r2SCAN run on B solute at the Σ5(210)[001] STGB in fcc Ir, areal solute density 1/0.83 nm⁻² (remark: only its sign was checked against measurements; the fracture surfaces are metastable) finished: Rice-Wang change in the work of separation per solute atom (negative if embrittling) (solute at its most stable site on either fracture surface) = -0.23 eV, change in the work of separation per area (solute at its most stable site on either fracture surface) = -0.04 J/m²
ωB97M-V//ωB97X-D3(BJ) run on gaseous InMe(OSiMe3), name: methyl(trimethylsiloxo)indium finished: In 5s share of the extra electron's orbital in the relaxed anion = 33 %, In 5p share of the extra electron's orbital in the relaxed anion = 29 %, C 2p share of the extra electron's orbital in the relaxed anion = 24 %, C 2s share of the extra electron's orbital in the relaxed anion = 4 %, share of the extra electron's orbital in the relaxed anion that lies outside the free atoms' occupied shells = 5 %, root-mean-square radius of the extra electron's orbital in the relaxed anion = 2.2 Å
r2SCAN-D4//ωB97X-D3(BJ) run on gaseous WSCl2, name: dichlorosulfidotungsten (remark: the singlet is spin-contaminated, so the true gap may differ much; a ground state's spin is unsure) finished: electronic energy of the singlet relative to the triplet = 0.04 eV
HSE06 on r2SCAN geometries run on glassy InGaZnO4, In atom (neighbours O at 2.05, 2.12, 2.16, 2.29 and 2.44 Å; nearest metal Ga at 2.98 Å; 2.03 Å from the defect) with the most spin in its sphere at an O vacancy (charge +1; the missing O was bonded to 2 In and 2 Ga; nearest metals In at 2.0 Å, Ga at 2.1 Å, Ga at 2.3 Å, In at 2.6 Å and Zn at 2.9 Å) (remark: a learned potential made the glass; it may ionize in a larger cell; this form is never the stable one in HSE06) finished: net s spin on the atom (in its PAW sphere) = 0.071 electrons, net p spin on the atom (in its PAW sphere) = 0.044 electrons, net d spin on the atom (in its PAW sphere) = 0.011 electrons
transition-state theory on r2SCAN+rVV10 run on clean (0001) facet of Ru, reaction EtSH → C2H5S* + H* (EtSH = ethanethiol), at a gas pressure of 10 Pa, in a 1.01 nm² simulation cell (remark: this method missed its lab check on sticking probabilities) finished: log10 of the net rate per site in s⁻¹, ignoring competing reactions (150 °C) = 4.5, log10 of the net rate per site in s⁻¹, ignoring competing reactions (250 °C) = 4.5, log10 of the net rate per site in s⁻¹, ignoring competing reactions (350 °C) = 4.4, log10 of the net rate per site in s⁻¹, ignoring competing reactions (450 °C) = 4.4
HSE06 run on t-zirconia, chromium interstitial defect, using elemental reference phases for the atomic chemical potentials (remark: a lower state may be missing; a hybrid suits this metal reservoir poorly; not checked against measurements) finished: formation energy with Fermi level at valence band top (charge 0) = 4.53 eV
HSE06 run on hafnium-doped wurtzite ZnO (2.08% of the cation sites) with 2.08% compensating cation vacancies, fully relaxed, single Zn46HfO48 SQS (remark: this method missed its lab check) finished: calculated band gap (counting any defect levels) = 2.27 eV
B3LYP-D4/C-PCM with no outer waters run on aqueous-phase [SbF3(OH)]−, four-coordinate seesaw, total spin 0 finished: shortest bond length from Sb to F = 2.011 Å, longest bond length from Sb to F = 2.126 Å, bond length from Sb to hydroxide = 2.015 Å